| Formula | Space group | Theory | Volume [Å³/atom] |
|---|---|---|---|
| Y<sub>4</sub>Si<sub>2</sub>O<sub>7</sub>N<sub>2</sub> | P2<sub>1</sub>/c | r2SCAN | 13.4 |
| Sr5MgP2F | I4/mcm | r2SCAN | 30.6 |